DFT results

r2SCAN with semicore states gives an O atom (bonded to 2 Ga and 1 Zn at 1.85 to 1.91 Å) in low-density amorphous InGaZnO₄ (4.75 g/cm³) (pristine structure from quench run 2) (remark: such values missed their lab check; a learned potential made the glass) a C_Q (e²qQ/h) of ¹⁷O of 5.54 MHz.